Calculated properties

non-crystalline In–Ga–Zn oxide with [In]:[Ga]:[Zn] = 1:4:1, O atom (bonded to 1 In and 2 Ga; 3.57 Å from the defect) at an O vacancy (charge +2; the missing O was bonded to 1 In and 2 Ga; nearest metals Ga at 2.1 Å, In at 2.1 Å, Ga at 2.6 Å, Ga at 3.0 Å and In at 3.5 Å) by HSE06 on r2SCAN geometries (remark: such values missed their lab check; a learned potential made the glass) => nuclear quadrupole coupling constant C_Q of ¹⁷O 4.75 MHz
non-crystalline In–Ga–Zn oxide with [In]:[Ga]:[Zn] = 2:3:1, Zn atom (bonded to 4 O; 3.38 Å from the defect) at an O vacancy holding two H (charge +2; as one H on metal and a hydroxyl; the missing O was bonded to 2 In and 1 Ga; nearest metals Ga at 1.8 Å, In at 2.1 Å, In at 2.5 Å, Ga at 2.9 Å and Zn at 3.1 Å) by HSE06 on r2SCAN geometries (remark: such values missed their lab check; a learned potential made the glass) => ⁶⁷Zn quadrupole coupling C_Q (eQV_zz/h) 10.1 MHz
4H-SiC, Cu dopant on a Si site, h configuration on the Si sublattice, M(q = +1) = 2 μ_B, M(q = 0) = 3 μ_B by r²SCAN (remark: the spin is unsure; one charge would lose its carrier to a band; from an extrapolated curve; such barriers missed their lab check, and real ones can be far lower) => non-radiative hole-capture barrier by Marcus theory, starting from charge state 0 0.04 eV
tetragonal Al3Os2 [I4/mmm], free-standing [100] nanowire (d = 1.06 nm), 20 atoms per unit cell, composition Al12Os8 by PBEsol on rescaled r2SCAN geometries (remark: functionals differ widely on its moments) => N(EF) 0.656 states/(eV atom)
wurtzite Zn0.67Mg0.33O with Ca on 4.17% of the cation sites, stress-free, one quasi-random Zn30Mg16Ca2O48 cell, lowest unconstrained path found for polarization reversal in 48 formula units by HSE06 on r2SCAN+rVV10 geometries (remark: not checked against measurements; its saddle is one of uniform reversal) => polarization switching barrier 64.1 meV per formula unit
bulk Fe crystal [Im-3m], etch reaction Fe(s) + 2 HCl(g) + N2H4(g) → FeCl2(N2H4)(g) + H2(g) by rev-vdW-DF2//r2SCAN+rVV10 (remark: only r2SCAN+rVV10 has a lab check's verdict) => ΔE_overall per atom removed -0.20 eV
orthorhombic Si2CN4 [Aea2], Ru at an interstitial site by r2SCAN with HSE06 band edges (remark: a lower state may be missing; less sure for a partly filled d or f shell; an unsure finite-size correction; the host's gap may be too narrow) => (+2/+1) CTL above the VBM 1.57 eV, (+2/+1) CTL below the CBM 4.20 eV
diffusion of the interstitial H along the coincidence interface of Si-terminated CoSi2(111) with N-terminated wurtzite AlN(000-1), 9:13 heterointerface supercell, azimuthal angle 13.9°, misfit strain of 0.7% and 0.7% accommodated in AlN by RPBE (remark: the same calculation in r2SCAN missed its lab check; an idealized interface) => migration barrier along [-101] 0.81 eV, migration barrier along [1-21] 0.81 eV, migration barrier along the easiest direction, referenced to bulk 0.60 eV, migration barrier in the easiest direction minus the bulk's, plus the segregation energy -0.26 eV
α-Al2O3 [R-3c], N–Zr complex (N_O–Zr_Al), charge -1, spin 1/2, about C1 symmetry, nucleus: N with 3 Al at 1.83 to 1.92 Å and 1 Zr at 2.06 Å, part of the defect, 2.06 Å from the atom with the most spin by r2SCAN on HSE06 geometries => ¹⁴N quadrupole coupling constant e²qQ/h -1.32 MHz, Voronoi atomic spin population ρ -0.005 electrons
first transition state in the aqueous cleavage of the Si-O bond of SiF-O at a corner of the prism Si6O9, on the edge between its two triangles, whose other corners bear H (a cluster model of SiO2) by HF, 3 further explicit waters, etchant at 1 mol/L, associative path; at this point: Si-F forms and H transfer by ωB97M-V/SMD//B3LYP-D4 => WBI(Si–O_leaving) 0.71, IAO charge on the central Si atom 1.98 e, IAO-derived partial atomic charge on the O being displaced -1.00 e, WBI of the forming Si–F bond 0.18
clean (010) face of beta-Ga2O3, etch step *OH + *OH → *O + H2O(g) (H2O forming from OH and a neighbouring OH; once the site has reacted with 2 HF), simulation cell of 1.37 nm² by r2SCAN+rVV10 (remark: not checked against measurements; a better way to the gas may need less; a higher saddle may lie on the way; the initial surface may have a lower form; the saddle covers only a later part of the step; the surface is metastable, as it has a lower form) => effective activation energy Ea,eff (largest rise from any state to any subsequent state, desorption included) 2.88 eV
Si3H8* → SiH3SiH2SiH2* + H* step on Si-terminated CoSi2(111) at an N,N'-diisopropylacetamidinate (iPr-amd) precoverage of 1.3 nm⁻², 1.49 nm² cell, iPr-amd: N,N'-diisopropylacetamidinate by rev-vdW-DF2 => transition-state Si–H bond length for the bond being broken 1.55 angstrom, rigid-slab imaginary frequency at the first-order saddle point, given as a positive number 132 1/cm, total net Bader charge of the adsorbed species in the TS geometry -0.09 e, E_ZPE(TS) − E_ZPE(IS) -0.06 eV
gas-phase reaction RhClI2 + HI → RhI3 + HCl by transition-state theory with Eckart tunneling on ωB97M-V//ωB97X-D3(BJ) (remark: this method missed its lab check on rates; a ground state's spin is unsure; overstated, as the saddle lies below the reactants) => log10 of the high-pressure-limit rate constant (cm³ molecule⁻¹ s⁻¹) at 100 °C -10.1, log10 of the high-pressure-limit rate constant (cm³ molecule⁻¹ s⁻¹) at 200 °C -10.8, log10 of the high-pressure-limit rate constant (cm³ molecule⁻¹ s⁻¹) at 300 °C -11.3, log10 of the high-pressure-limit rate constant (cm³ molecule⁻¹ s⁻¹) at 400 °C -11.6
diamond cubic Si [Fd-3m], Ga on Si's site next to Se on Si's site, charge 0, spin 1/2, about C3v symmetry, nucleus: Si with 3 Si at 2.34 Å and 1 Se at 2.49 Å, with the most spin, mean of 3 alike by DD-PBE0 on HSE06 geometries (remark: probably depends on the cell's size) => Voronoi atomic spin population ρ 0.103 electrons
α-cristobalite SiO2(101) with 4.9 single silanols per nm², band of the antisymmetric deformation of CH3 bonded to O (2 modes per cell) at the reacting site after the step O-H* + SiMe3(OMe) → O-SiMe2(OMe)* + CH4, 1.6 nm² cell by r2SCAN+rVV10 (remark: such values missed their lab check in r2SCAN+rVV10; the product may have lower forms) => intensity-weighted mean harmonic frequency 1490 1/cm, harmonic frequency ω of the deuterated analog (D for H) 1075 1/cm
trigonal V2N [P-31m], Sn dopant on a vanadium site, element-rich limits at μi = μi(pure element) or where a vacancy formation energy reaches zero, other compounds neglected by RPBE on r2SCAN geometries (remark: not checked against measurements) => defect formation energy of dissolved Sn, V-rich chemical potentials, bulk Sn reference 4.22 eV, defect formation energy of dissolved Sn, N-rich chemical potentials, bulk Sn reference 2.95 eV
Fe substituting for Te in free-standing monolayer 2H-MoTe2 by dielectric-dependent range-separated hybrid r2SCAN (remark: such values missed their lab check) => (+1/0) CTL above the VBM 0.65 eV, (+1/0) CTL below the CBM 1.25 eV, absolute (+1/0) transition level (vacuum level = 0) -4.75 eV, (0/-1) CTL above the VBM 1.30 eV, (0/-1) CTL below the CBM 0.60 eV, absolute (0/-1) transition level (vacuum level = 0) -4.09 eV
reaction Al(C2H5)* + H* → Al* + C2H6* on Al/Cu-terminated η2-CuAl(001) (axes b < c < a) by r2SCAN+rVV10//rev-vdW-DF2 (remark: the same calculation in rev-vdW-DF2 missed its lab check; a lower minimum lies just before the saddle) => barrier height from the separately adsorbed reactants 1.14 eV
Ge(100)-(2×1), with one SH and one H on each dimer, and every SH on the same side of the row, reaction S-H* + Ti(NMe2)4 → S-Ti(NMe2)3* + HNMe2 (first ligand exchange), 1.28 nm² cell by HSE06-D3(BJ)//r2SCAN+rVV10 with a ωB97M-V cluster correction (remark: not checked against measurements) => precursor-state adsorption energy before reaction (negative = bound) -0.83 eV, net reaction energy including product desorption, from separated reactants to separated products -0.89 eV, reaction energy from separated reactants to adsorbed products, before desorption -1.42 eV, energy needed to release the adsorbed product into the gas phase 0.53 eV
hydroxylated hexagonal La2O3(0001), with 10.0 OH per nm², surface O atom (bonded to 2 La, and to Ta of the adsorbate; level with the adsorbate-free surface's top heavy atom) beside the adsorbed product of the step O-H* + O-Ta(NMe2)4* → (O)2Ta(NMe2)3* + HNMe2 (earlier: Ta(NMe2)5 binds at O-H and loses NMe2 as HNMe2), coverage 0.83 per nm² by r2SCAN on r2SCAN+rVV10 geometries (remark: one of several forms of this termination; the surface is metastable, as it has a lower form; the product may have lower forms; a little less sure, as it converged slowly) => QTAIM charge of O in the presence of the core hole, including the hole's charge -0.77 e
(001)-oriented polar orthorhombic HfO2 (space group Pca2_1) between short-circuited (110)-oriented molybdenum electrodes, 8 cation planes thick, bcc Mo strained to fit the film, abrupt single-domain model, polarization counted from cubic fluorite, with 1/2 H added for each outermost cation at its top interface, polarized toward the top interface by r2SCAN+rVV10 (remark: not checked against measurements) => polarization along the film normal for the mid-film structure at zero electric field, with respect to cubic fluorite 56.9 μC/cm2, electric displacement at the centre of the film 57.7 μC/cm2, mid-film strain along the film normal, referenced to bulk with identical in-plane lattice constants -0.2 %, mean out-of-plane polar cation–anion displacement δz in the bulk crystal 0.29 angstrom
wurtzite AlN [P63mc], Hf on Al's site next to a vacancy of Al, charge 0, spin 1, about Cs symmetry, nucleus: Al with 4 N at 1.87 to 1.89 Å, 1.87 Å from the atom with the most spin, mean of 2 alike, the higher in isotropic coupling's size of 2 such by PBEsol on HSE06 geometries (remark: the isotropic part lacks core polarization) => isotropic hyperfine parameter a for ²⁷Al -12.7 MHz, ²⁷Al anisotropic hyperfine constant b (A∥ = a + 2b) 0.47 MHz
bare Ag(111) substrate, ordered monolayer of the sulfonic acid C6H6O3S (R-SO3H → RSO3* + ½ H2, R = phenyl), 3.97 molecules/nm², 2 per cell by rev-vdW-DF2 (remark: this kind of calculation missed its lab check; such tilts were far too large) => average angle between the molecular tails and the surface normal 2 degrees
perovskite BaTiO3 with 1 Na for Ba and 1 F for O in 8 formula units, lowest arrangement found, stress-free, space group P1, pseudocubic axes a ≤ b ≤ c by r2SCAN+rVV10 (remark: not checked against measurements; functionals give different space groups; includes local shifts around the defects) => polar displacement parallel to a averaged over titanium sites 0.008 angstrom, mean Ti polar displacement along the b axis 0.116 angstrom, mean polar off-centring of titanium along the c axis 0.116 angstrom
zinc-blende InAs [F-43m], Br on As's site, charge +2, no free-carrier scattering by PBEsol (partly with r2SCAN force constants) + T-matrix and Boltzmann transport (remark: the same calculation in r2SCAN missed its lab check on dopants that give free carriers; the defect's scattering is probably a little low; the host's gap nearly or wholly closes in this functional) => lattice thermal conductivity at 300 K for a defect concentration of 1 × 10¹⁷ cm⁻³ 20.8 W/m·K, κ_lat(300 K) at a defect concentration of 1×10¹⁸ cm⁻³ 20.5 W/m·K, kL (300 K, defect conc. 1e19 cm⁻³) 18.6 W/m·K, phonon thermal conductivity at 300 K and a defect density of 1 × 10²⁰ cm⁻³ 11.9 W/m·K, κph (T = 300 K, n_def = 1 × 10²¹ cm⁻³) 5.13 W/m·K
interstitial H in amorphous In-W-Zn-O with an In:W:Zn atomic ratio of 3:1:2, S2 (155-atom structural model) by HSE06 (relaxed in HSE06) + transition-state theory with r2SCAN prefactors (remark: a learned potential made the glass; the activation energy is too high, to judge by measurements on In-Ga-Zn oxides) => activation energy for defect diffusion (charge +1, 100–400 °C) 1.01 eV, Arrhenius pre-exponential of the diffusivity as log10(D0 in cm²/s), q = +1, T = 100–400 °C -2.1
amorphous InGaZnO4 with a surface OH density of 6.9 nm⁻², surface Zn atom (bonded to 4 O; 2.6 Å below the adsorbate-free surface's top heavy atom) beside reacted Zr(NEtMe)4 (turned into C12H33N4Zr (with H from the slab, on Ga and O)), 0.43 nm⁻² coverage by r2SCAN+rVV10 (remark: one small patch, and a learned potential made the glass; the surface is metastable, as it has a lower form; other products may be lower) => d_min(Zn–O) 1.90 angstrom, d_max(Zn–O) 2.08 angstrom
H interstitial close to the Ge(111)/GeO2 interface, on the a-GeO2 side, 1.5 Å from interface 1, bonds to O: 1 at charge +1, 1 at charge -1 by HSE (remark: one site in one model; the H stays a proton, with its electrons on the stack's own atoms; this method missed its lab check) => one third of the trace of the 73Ge hyperfine tensor A, atom with the most spin, charge state 0 -225.3 MHz
the aqueous cleavage of the Si-O bond of Si(CH3)(OH)2-OSiH3 (a cluster model of a low-k organosilicate) by OH⁻, no further explicit waters, etchant at 1 mol/L, associative path by r2SCAN-D4/SMD//B3LYP-D4 (remark: this method missed its lab check; with so few waters the separated reactants lie too high, so the etchant seems too reactive) => Gibbs energy change ΔG for forming the prereaction complex from the separated reactants at 25 °C -55.1 kJ mol⁻¹, G(TS1) − G(separated reactants) for Si–O formation at 25 °C 4.9 kJ mol⁻¹, Gibbs free energy of the intermediate (adduct) relative to the separated reactants at 25 °C -24.1 kJ mol⁻¹, free energy of the second transition state (Si–O bond breaking) relative to the isolated reactants at 25 °C -15.1 kJ mol⁻¹, ΔGPC relative to isolated reactants (T = 25 °C) -57.8 kJ mol⁻¹
H interstitial adjacent to the In-terminated InAs(001)/Al2O3 interface, 2.1 Å into the InAs from interface 2, the lower cation-terminated (001) face of InAs against Al2O3, bonded to 1 As at charge +1, bonded to 1 In at charge -1, Fermi level at the VBM of InAs, against H2 molecules by r²SCAN (remark: one site in one model; includes a wider rearrangement of the stack; a charge may be bound only by the small cell; not checked against measurements) => ΔEf, charge state 0 1.11 eV
O diffusion along the Σ5 (001) twist grain boundary in fcc Ir by r²SCAN (remark: this method missed its lab check) => Em(O_i) along [310] 1.67 eV, Em(O_i) along [-130] 1.67 eV
O3* → O2* + O* on Ni(111) by optB88-vdW//rev-vdW-DF2 (remark: the same calculation in rev-vdW-DF2 missed its lab check; it probably has a faster way to split; no saddle, as the path falls straight to the products; further bonds break past the saddle) => Ea,app along the proposed path (gas-phase reactant as reference) -3.07 eV